First-principles data

When aluminium telluride (Al2Te3) (Cc, monoclinic) is calculated with r²SCAN+rVV10, the mass per unit volume is 4.55 g/cc, the ΔE vs. competing phases is 6 meV atom⁻¹ and the atomization energy per atom is 3.52 eV/atom. In experiments on Al2Te3 (hexagonal, P63mc), the density is 4.5 g/cm³. In experiments on Al2Te3 (phase not stated), the cohesive energy is 3.36 eV per atom (heats of formation).

When LuAuPb (Pnma, orthorhombic) (NSP calculation) is calculated with DFT-r2SCAN, the mass per unit volume is 13.44 g/cc, the atomization energy per atom is 4.01 eV/atom and the total DOS at the Fermi energy is 0.26 per eV per atom.

We ran r²SCAN+rVV10 on NbNBr (Pmmn, orthorhombic) and found that its mass per unit volume is 5.36 g/cc, its ΔE vs. competing phases is 26 meV atom⁻¹, its atomization energy per atom is 5.53 eV/atom and its total DOS at the Fermi energy is 0.24 per eV per atom.

When Zr3P (Cmcm, orthorhombic) is calculated with DFT-r2SCAN, the mass per unit volume is 6.32 g/cc, the atomization energy per atom is 6.03 eV/atom and the total DOS at the Fermi energy is 0.746 per eV per atom.

We ran DFT-r2SCAN on Li2NCl2 (I4/mmm) and found that its mass per unit volume is 1.90 g/cc, its ΔE vs. competing phases is 13 meV atom⁻¹ and its atomization energy per atom is 3.75 eV/atom.

We ran r²SCAN+rVV10 on RbBaInThTe5 (Cmc21, orthorhombic) and found that its mass per unit volume is 5.84 g/cc and its atomization energy per atom is 4.05 eV/atom.

When LaFeI3Cl3 (R3, rhombohedral) is calculated with r²SCAN+rVV10, the mass per unit volume is 4.21 g/cc, the ΔE vs. competing phases is 144 meV atom⁻¹ and the atomization energy per atom is 3.61 eV/atom.

When LuAsS (P4/nmm, tetragonal) is calculated with DFT-r2SCAN, the mass per unit volume is 7.98 g/cc, the ΔE vs. competing phases is -1 meV atom⁻¹, the atomization energy per atom is 5.05 eV/atom and the total DOS at the Fermi energy is 0.069 per eV per atom.

We ran DFT-r2SCAN on LuF3 (Pm-3m) and found that its mass per unit volume is 4.96 g/cc and its atomization energy per atom is 6.05 eV/atom. Measurements on LuF3 (orthorhombic, Pnma) find a density of 8.3 g/cm³ (298 K).

When ScPdAl (P-62m) is calculated with DFT-r2SCAN, the mass per unit volume is 5.63 g/cc, the ΔE vs. competing phases is 18 meV atom⁻¹, the atomization energy per atom is 4.78 eV/atom and the total DOS at the Fermi energy is 0.76 per eV per atom.

When ZrIrP (Pnma, orthorhombic) is calculated with DFT-r2SCAN, the mass per unit volume is 11.32 g/cc, the ΔE vs. competing phases is -64 meV atom⁻¹, the atomization energy per atom is 6.65 eV/atom and the total DOS at the Fermi energy is 0.13 per eV per atom.

When KMnSbF6 (C2/m, monoclinic) is calculated with r²SCAN+rVV10, the mass per unit volume is 3.42 g/cc, the ΔE vs. competing phases is 60 meV atom⁻¹ and the atomization energy per atom is 4.15 eV/atom.

When Sr2Pt13Au4 (C2/m) is calculated with DFT-r2SCAN, the mass per unit volume is 17.06 g/cc, the ΔE vs. competing phases is 38 meV atom⁻¹, the atomization energy per atom is 5.14 eV/atom and the total DOS at the Fermi energy is 0.62 per eV per atom.

When KY2NiO5 (Pnma, orthorhombic) is calculated with r²SCAN+U, the mass per unit volume is 4.97 g/cc and the ΔE vs. competing phases is 46 meV atom⁻¹.

When Tl2Au4Se3 (Pmmn, orthorhombic) is calculated with DFT-PBE, the mass per unit volume is 9.60 g/cc, the ΔE vs. competing phases is -70 meV atom⁻¹ and the atomization energy per atom is 2.92 eV/atom.

When CsRbFe2Te4 (P2/c) is calculated with r²SCAN+rVV10, the mass per unit volume is 4.81 g/cc, the ΔE vs. competing phases is -2 meV atom⁻¹ and the atomization energy per atom is 3.33 eV/atom.

We ran r²SCAN+rVV10 on BaCdO2 (Pnma) and found that its mass per unit volume is 7.02 g/cc and its atomization energy per atom is 4.43 eV/atom.

We ran DFT-r2SCAN on K4CoO2F3 (P4/nmm, tetragonal) and found that its mass per unit volume is 2.97 g/cc, its ΔE vs. competing phases is 8 meV atom⁻¹ and its atomization energy per atom is 3.99 eV/atom.

We ran r²SCAN+U on lithium nickelate (LiNiO2) (I41/a, tetragonal) and found that its mass per unit volume is 4.84 g/cc and its ΔE vs. competing phases is 5 meV atom⁻¹. Experiment gives LiNiO2 (R-3m) a density of 4.8 g/cm³.

We ran DFT-r2SCAN on ReRu2B5 (P-6m2, hexagonal) and found that its mass per unit volume is 9.94 g/cc, its ΔE vs. competing phases is -2 meV atom⁻¹, its atomization energy per atom is 6.78 eV/atom and its total DOS at the Fermi energy is 0.19 per eV per atom.

We ran DFT-PBE on KCu2NbSe4 (Ama2, orthorhombic) and found that its mass per unit volume is 4.40 g/cc, its ΔE vs. competing phases is 0 meV atom⁻¹ and its atomization energy per atom is 3.92 eV/atom.

We ran DFT-r2SCAN on Nb2P5 (P21/m, monoclinic) and found that its mass per unit volume is 5.04 g/cc, its ΔE vs. competing phases is 20 meV atom⁻¹, its atomization energy per atom is 4.90 eV/atom and its total DOS at the Fermi energy is 0.44 per eV per atom.

When YCd2 (Cmmm, orthorhombic) is calculated with DFT-r2SCAN, the mass per unit volume is 7.11 g/cc, the ΔE vs. competing phases is 102 meV atom⁻¹, the atomization energy per atom is 2.37 eV/atom and the total DOS at the Fermi energy is 0.63 per eV per atom.

We ran r²SCAN+U on indium monofluoride (InF) (P4/nmm, tetragonal) and found that its mass per unit volume is 5.62 g/cc.

We ran DFT-r2SCAN on Er2Mg3Sb4 (P-3m1, trigonal) and found that its mass per unit volume is 5.72 g/cc and its ΔE vs. competing phases is 56 meV atom⁻¹.

We ran DFT-r2SCAN on BaIr (Pnma, orthorhombic) and found that its mass per unit volume is 8.92 g/cc, its atomization energy per atom is 4.87 eV/atom and its total DOS at the Fermi energy is 0.30 per eV per atom.

We ran r²SCAN+U on LiMn4O8 (P2/m, monoclinic) and found that its mass per unit volume is 4.64 g/cc.

When LiGaS2 (Pmc21) is calculated with vdW-DF3-opt2, the mass per unit volume is 2.94 g/cc and the ΔE vs. competing phases is 10 meV atom⁻¹. Experimentally, LiGaS2 (Pna21) has a density of 2.94 g/cm³ (calculated X-ray density).

We ran DFT-PBE on Ti6InSb (Pm-3) and found that its mass per unit volume is 6.05 g/cc, its ΔE vs. competing phases is 7 meV atom⁻¹, its atomization energy per atom is 4.84 eV/atom and its total DOS at the Fermi energy is 1.68 per eV per atom.

When Sr2Zn2As3 (C2/m, monoclinic) is calculated with DFT-r2SCAN, the mass per unit volume is 5.25 g/cc, the ΔE vs. competing phases is -2 meV atom⁻¹ and the atomization energy per atom is 3.12 eV/atom.

When BaAlGeH (P3m1) is calculated with DFT-PBE, the mass per unit volume is 4.56 g/cc, the ΔE vs. competing phases is -82 meV atom⁻¹ and the atomization energy per atom is 3.36 eV/atom.

We ran DFT-r2SCAN on scandium bismuthide (ScBi) (P63/mmc, hexagonal) (NSP calculation) and found that its mass per unit volume is 7.62 g/cc, its atomization energy per atom is 4.01 eV/atom and its total DOS at the Fermi energy is 0.20 per eV per atom.